[DFT (r2SCAN)] tetragonal CrCoRh₆ (P4/mmm): formation energy per atom = -0.07 eV/atom
[DFT (r2SCAN)] tetragonal YZnAsO (P4/nmm): formation energy per atom = -2.04 eV/atom
[DFT (r2SCAN)] monoclinic Na₃NpZr₂S₆ (C2/m): formation energy per atom = -1.78 eV/atom
[DFT (r2SCAN)] orthorhombic La₃RuAg (Pnma): formation energy per atom = -0.32 eV/atom
[r²SCAN+rVV10] orthorhombic C₁₈H₁₆N₂O₂ (Pnc2): formation energy per atom = -0.11 eV/atom
[DFT (r2SCAN)] orthorhombic CaY₂Cu₂AgIn₃ (Amm2): formation energy per atom = -0.43 eV/atom
[r²SCAN+U] Li3CuB3O7 (P-1): formation energy per atom = -2.35 eV/atom
[DFT (r2SCAN)] trigonal Ca₃Au₂Zn₂As₄ (P3̄m1): formation energy per atom = -0.89 eV/atom